{"formula": "bismuth antimonide Bi2Sb", "sg": "P-3m1", "xc": "r2SCAN+rVV10", "volume [Å³/atom]": 34}
{"formula": "ordered Ba0.75Ca1.25Si", "sg": "Pm", "xc": "r2SCAN", "formation energy [eV/atom]": -0.5}
{"formula": "magnesium iron telluride MgFeTe3", "sg": "P21", "case": "no spin", "xc": "r2SCAN+rVV10", "formation energy [eV/atom]": -0.4}
{"formula": "manganese titanium nitride Mn2Ti3N5", "sg": "P4/mmm", "xc": "r2SCAN+U", "volume [Å³/atom]": 10}
{"formula": "PmP2O6Br", "sg": "P-1", "xc": "r2SCAN+rVV10", "volume [Å³/atom]": 16}
{"formula": "GaGeCO6", "sg": "Cmce", "xc": "r2SCAN+rVV10", "density [g/cm³]": 3.88, "energy above competing phases [meV/atom]": 59, "cohesive energy [eV/atom]": 5.18}
{"formula": "titanium niobium chromium germanide Ti2NbCr3Ge3", "sg": "Amm2", "xc": "r2SCAN", "net magnetic moment [μB/atom]": 0.6}
{"formula": "iron chromium oxide FeCrO3", "sg": "R-3", "xc": "r2SCAN+U", "largest atomic moment [μB]": 3.90, "magnetisation [T]": 0.47, "lead of parallel spins over the best other order [meV per magnetic atom]": -143}